Simulation summary

crystal  symmetry  functional  E(VB) − E(VB−1) in the spin channel of the valence-band maximum [eV]
OsBr2F2  Cmmm, no. 65  r2SCAN+rVV10  0.07
ScCeTl2Te4  P2/m, no. 10  r2SCAN+rVV10  0.05
Li2O2Br2  C2/m, no. 12  r2SCAN+rVV10  0.00
AgK4Cl6  P4/mnc, no. 128  r2SCAN+rVV10  0.17
LiRa3IrO6  C2/c  DFT-r2SCAN  0.26
NpPb3Li2Se6  C2/m, no. 12  r2SCAN+rVV10  0.12
Np4CaO12  C2/m, no. 12  DFT-r2SCAN  0.00
Na2RbGeF8  P2/m, no. 10  DFT-r2SCAN  0.00